Calculated properties

Crystal  Symmetry  Functional  Result
Cd2 Mg3 Pt2  R-3m, No. 166  DFT (r2SCAN)  density 8.576 g/cm³; mean distance to the nearest neighbour 2.691 Å; lattice constant a 4.632 Å; lattice constant c 21.50 Å; mean distance from the Cd site to its 10 nearest neighbours 2.928 Å
Ge2 Ir2 Mg1  Pmmn, No. 59  DFT (r2SCAN)  density 11.26 g/cm³; mean distance to the nearest neighbour 2.521 Å; lattice constant a 3.947 Å; lattice constant b 4.348 Å; lattice constant c 9.517 Å; mean distance from the Ge site to its first shell of neighbours 2.762 Å
CdSr2O3  C2/c  hybrid DFT (HSE06)  density 5.939 g/cm³; mean distance to the nearest neighbour 2.429 Å; lattice constant a 6.083 Å; lattice constant b 10.67 Å; lattice constant c 6.103 Å; β of the conventional cell 108.6 °
Cu2 Ni1 Pd9  P4/mmm, No. 123  DFT-PBEsol  density 11.52 g/cm³; mean distance to the nearest neighbour 2.683 Å; lattice constant a 3.805 Å; lattice constant c 11.39 Å; mean distance from the Cu site to its 12 nearest neighbours 2.692 Å
Ir3 V1  I4/mmm, No. 139  DFT (r2SCAN)  density 18.80 g/cm³; mean distance to the nearest neighbour 2.694 Å; lattice constant a 3.819 Å; lattice constant c 7.601 Å; mean distance from the Ir site to its 12 nearest neighbours 2.696 Å
SrHfSe3  I4/mcm  hybrid DFT (HSE06)  density 6.279 g/cm³; mean distance to the nearest neighbour 2.735 Å; lattice constant a 7.094 Å; lattice constant c 10.57 Å; mean distance from the Se site to its 2 nearest neighbours 2.627 Å
Cu7 Ti3  C2/m, No. 12  DFT-PBEsol  density 7.556 g/cm³; mean distance to the nearest neighbour 2.503 Å; lattice constant a 12.32 Å; lattice constant b 4.214 Å; lattice constant c 5.155 Å; β of the conventional cell 104.9 °
Ba2 Ga1 O6 Sb1  Fm-3m, No. 225  hybrid DFT (HSE06)  density 7.161 g/cm³; mean distance to the nearest neighbour 2.170 Å; lattice constant a 8.049 Å; mean distance from the Sb site to its 6 nearest neighbours 1.998 Å